Simulation summary

r2SCAN on HSE06 geometries predicts that the Be_B–Si_B complex in h-BN (q = -1, S = 1/2, approximately C1 symmetry, experimental lattice) (remark: this charge is never the stable one) has a total spin population on the B atoms of 0.12 electrons, a total spin population on the Be atoms of 0.00 electrons, a total spin population on the N atoms of 0.32 electrons and a total spin population on the Si atoms of 0.56 electrons.